Within BLYP, Al2SSe2 (I41md) (-3.6% uniaxial strain along [110]) is found to have an effective mass of electrons of 0.30 m_0. Within GLLB-SC, Cd3Mg3S4Se2 (P3m1) ((0001) plane strained biaxially by +3%) is found to have an effective mass of electrons of 0.22 m_0. Within BEEF-vdW, GeGaBiSe (P3m1) is found to have an effective mass of electrons of 0.20 m_0. HgAg2GeS4 (I-42m) was studied in r2SCAN, where its effective mass of electrons equals 0.11 m_0. orthorhombic cadmium diphosphide ((100) plane strained biaxially by +1%) was studied in GLLB-SC, where its effective mass of electrons equals 0.56 m_0. C14H12O8S4 (P-1) (+3.6% axial strain along [100] at fixed cross-section) was studied in LDA (remark: doubtful), where its effective mass of electrons equals 3.15 m_0. Within r2SCAN, GdGaO3 (Cmcm) (remark: doubtful) is found to have an effective mass of electrons of 0.86 m_0. Within r2SCAN, ordered Cd0.5Hg0.5BeS2 (I-42m) is found to have an effective mass of electrons of 0.23 m_0. Within vdW-DF-cx, Zn2TlKP2 (P-3m1) is found to have an effective mass of electrons of 0.32 m_0. Within LDA, ZnSnSi2O6 (R3) is found to have an effective mass of electrons of 0.90 m_0. wurtz-kesterite ZnAg2SiS4 (+0.5% axial strain in the [001] direction) was studied in PBEsol+D3, where its effective mass of electrons equals 0.20 m_0. Within PBEsol, ordered Mg0.5Zn0.5O (Cm) ((001) plane strained biaxially by -0.8%) is found to have an effective mass of electrons of 0.26 m_0. Within r2SCAN, Sc2LuAl3O9 (P3m1) is found to have an effective mass of electrons of 0.80 m_0. Within HISS, BeSe (P63/mmc) is found to have an effective mass of electrons of 0.36 m_0. Within r2SCAN, ordered BaSe0.8Te0.2 (I4/m) (remark: doubtful) is found to have an effective mass of electrons of 0.42 m_0. Cd6S5Te (R3) (-0.5% axial strain in the [1-100] direction) was studied in HSE06, where its effective mass of electrons equals 0.16 m_0.